Computed values

crystal	case	functional	remark	result
RuO(C6H6)* → RuO* + C6H6* on Ru(0001)	-	rev-vdW-DF2	this method missed its lab check	intrinsic activation energy of the surface step, from the adsorbed reactant 0.27 eV
dissociation of adsorbed SiClI2 into adsorbed SiI2 and Cl on the Co/Si-terminated CoSi(100) surface	-	optB88-vdW//rev-vdW-DF2	the same calculation in rev-vdW-DF2 missed its lab check	intrinsic activation energy of the surface step, from the adsorbed reactant 0.48 eV
H atom transfer from adsorbed SiH2I2 to the Si-terminated CoSi2(111) surface, leaving SiHI2*	-	r²SCAN+rVV10//rev-vdW-DF2	the same calculation in rev-vdW-DF2 missed its lab check; the saddle is mainly another motion than the bond's breaking	intrinsic activation energy of the surface step, from the adsorbed reactant 0.27 eV; transition-state energy relative to the gas-phase reactant -0.27 eV
surface reaction cyclo[CCCH2CHCCCHCH](ads) → cyclo[CCCHCHCCCHCH](ads) + H(ads) on IrAl(110) with mixed Al/Ir termination	-	rev-vdW-DF2	this method missed its lab check	intrinsic activation energy of the surface step, from the adsorbed reactant 1.14 eV
BH3(ads) → BH2(ads) + H(ads) on Mo(110) at an O precoverage of 10.7 nm⁻²	lateral cell area: 1.12 nm²	rev-vdW-DF2	this method missed its lab check on clean surfaces' barriers; the layer has a lower arrangement that the search missed; the barrier may be far too high, as the path may not begin at the reactant's lowest pose; the layer rearranges into a higher form than its reference, and a lower one may exist; the barrier may be too low, as DFT didn't follow the whole path	intrinsic activation energy of the surface step, from the adsorbed reactant 0.77 eV; change in apparent activation energy relative to the clean surface, both measured from the gas phase 1.29 eV
the reaction Al(CH3)Br2* → AlBr2* + CH3* on Al-terminated Al3Ti(110)	-	RPBE//rev-vdW-DF2	-	intrinsic activation energy of the surface step, from the adsorbed reactant 0.38 eV; transition-state energy relative to the gas-phase reactant -0.61 eV
the reaction W(OH)* → WO* + H* on W(110)	-	r²SCAN+rVV10//rev-vdW-DF2	the same calculation in rev-vdW-DF2 missed its lab check	intrinsic activation energy of the surface step, from the adsorbed reactant 1.05 eV
CCHCO* → CHC* + CO* on Rh(111)	-	r²SCAN+rVV10//rev-vdW-DF2	the same calculation in rev-vdW-DF2 missed its lab check; the slab's lower magnetic state isn't used	intrinsic activation energy of the surface step, from the adsorbed reactant 0.71 eV
bond scission of adsorbed CH3C(CH)OH that gives CH3C(C)OH* and H* on iridium (111)	-	RPBE//rev-vdW-DF2	the top lies below the separated reactants or products	intrinsic activation energy of the surface step, from the adsorbed reactant -0.01 eV
the reaction ScCp2* → Sc(cyclo[CCHCHCHCH])(Cp)* + H* on Al/Sc-terminated Al3Sc(111)	-	r²SCAN+rVV10//rev-vdW-DF2	the same calculation in rev-vdW-DF2 missed its lab check	intrinsic activation energy of the surface step, from the adsorbed reactant 0.81 eV
the reaction SiBr2I2* → SiBrI2* + Br* on Si-terminated C54-TiSi2(111)	-	rev-vdW-DF2	this method missed its lab check; the path may rise further; only an estimate, as no saddle converged; further bonds break past the saddle	intrinsic activation energy of the surface step, from the adsorbed reactant 0.31 eV; transition-state energy relative to the gas-phase reactant -0.37 eV
reaction Al(CH3CH(CH2)CH3)2(CH3)* → Al(CH3CH(CH2)CH3)(CH3)* + CH3CH(CH2)CH3* on Al-terminated Al3Ta(110)	-	r²SCAN+rVV10//rev-vdW-DF2	the same calculation in rev-vdW-DF2 missed its lab check; a bond is so stretched that an adsorbate may be little more than its pieces; the saddle has no imaginary mode on a rigid slab; the path may not begin at the reactant's pose	intrinsic activation energy of the surface step, from the adsorbed reactant 0.32 eV
surface reaction SiHI* → SiH* + I* on the Si-terminated IrSi(011) surface (axes b < a < c)	-	r²SCAN+rVV10//rev-vdW-DF2	the same calculation in rev-vdW-DF2 missed its lab check	intrinsic activation energy of the surface step, from the adsorbed reactant 0.44 eV
dissociation of adsorbed Ta(NH)Br to adsorbed TaBr and NH on N-terminated ε-TaN(10-11)	-	RPBE//rev-vdW-DF2	the saddle has no imaginary mode on a rigid slab	intrinsic activation energy of the surface step, from the adsorbed reactant 0.93 eV
SiH2* dissociation to SiH* + H* over Si-terminated TiSi(210) (lattice constants b < c < a)	-	RPBE//rev-vdW-DF2	-	intrinsic activation energy of the surface step, from the adsorbed reactant 0.63 eV
CH3CH* → CH3* + CH* on Pt(111)	-	optB88-vdW//rev-vdW-DF2	the same calculation in rev-vdW-DF2 missed its lab check	intrinsic activation energy of the surface step, from the adsorbed reactant 1.24 eV
CHCC(a) → CH(a) + C2(a), NiAl(110), Al/Ni termination	-	rev-vdW-DF2	this method missed its lab check	intrinsic activation energy of the surface step, from the adsorbed reactant 1.33 eV
the reaction CH3N(C)CHCH2N(CH2)CH2* → CH3N(C)CHCH2* + CH2NCH2* on Al/Co-terminated CoAl(110)	-	rev-vdW-DF2	this method missed its lab check	intrinsic activation energy of the surface step, from the adsorbed reactant 0.94 eV
bond scission of adsorbed CH3NH that gives CH2NH* and H* on cobalt (0001)	-	rev-vdW-DF2	this method missed its lab check	intrinsic activation energy of the surface step, from the adsorbed reactant 0.67 eV
bond scission of adsorbed CH3CH2CH that gives CH3CH2C* and H* on nickel (111)	-	rev-vdW-DF2	this method missed its lab check; the saddle is mainly another motion than the bond's breaking	intrinsic activation energy of the surface step, from the adsorbed reactant 0.15 eV
the reaction Ru(CH3CH(CH2)CH3)Cl3* → RuCl3* + CH3CH(CH2)CH3* on Al-terminated RuAl(100)	-	rev-vdW-DF2	this method missed its lab check	intrinsic activation energy of the surface step, from the adsorbed reactant 1.19 eV
H atom transfer from adsorbed CH3OH to the Si-terminated Mo5Si3(110) surface, leaving CH2OH*	-	rev-vdW-DF2	this method missed its lab check	intrinsic activation energy of the surface step, from the adsorbed reactant 0.95 eV; transition-state energy relative to the gas-phase reactant 0.32 eV
CH3NC(CH3)NCH2(a) → CH3CNCH2(a) + CH3N(a), NiSi(111), Ni/Si termination	-	RPBE//rev-vdW-DF2	the surface itself rearranges	intrinsic activation energy of the surface step, from the adsorbed reactant 1.30 eV; transition-state energy relative to the gas-phase reactant -0.56 eV
dissociation of adsorbed SiClF2 into adsorbed SiClF and an adsorbed F atom on Si-terminated MnP-type RhSi(011) (axes b < a < c)	-	optB88-vdW//rev-vdW-DF2	the same calculation in rev-vdW-DF2 missed its lab check	intrinsic activation energy of the surface step, from the adsorbed reactant 0.24 eV